1. non-crystalline InGaZnO$_4$, In atom (with a share of the trapped electrons; neighbours O at 2.14, 2.18 and 2.24 Å; nearest metal Zn at 2.94 Å; 2.59 Å from the defect) at interstitial H (charge -1; as a hydroxyl; nearest metals Zn at 2.4 Å, In at 2.6 Å, In at 2.6 Å, Zn at 2.8 Å and In at 3.2 Å): LAK on r²SCAN geometries (remark: such values missed their lab check, which had only other elements; a learned potential made the glass; it may ionize in a larger cell; metals trap two of the electrons, and in HSE06 such forms are almost never as stable as charge +1; includes a lasting rearrangement of the glass) C_Q(¹¹⁵In) 192 MHz, quadrupolar asymmetry parameter η$_Q$ 0.66